Calculated properties

hexagonal LaZnTl (P63/mmc) / r2SCAN / ε′(633 nm) -1.7 / imaginary part of the dielectric constant at a wavelength of 633 nm 18
monoclinic RhPtGe4 (C2/c) / r2SCAN / interband part of Im ε(ω) at a photon energy of 0.5 eV 45 / interband part of Im ε(ω) at a photon energy of 0.75 eV 40 / interband part of Im ε(ω) at a photon energy of 1 eV 31 / interband part of Im ε(ω) at a photon energy of 1.25 eV 26 / interband part of Im ε(ω) at a photon energy of 1.5 eV 23 / interband part of Im ε(ω) at a photon energy of 2 eV 23
monoclinic FeTe2 (iron ditelluride) (C2/m) / r2SCAN / net magnetic moment μ 0.0 μ_B/atom
NiPd5Au2 (Pbam) / r2SCAN / μ_Ni 1.25 Bohr magnetons